Formula & System & Theory & Shortest nonbonded Ru···Br distance between adsorbate Ru and surface Br [Å] & Largest Δr(Ru–C) upon adsorption [Å] \\
\hline
RuCp2 adsorbed on Si(100)-(2×1), with one Br on each dimer atom & 0.85 intact molecules per nm² & r2SCAN+rVV10 & 3.99 & 0.011 \\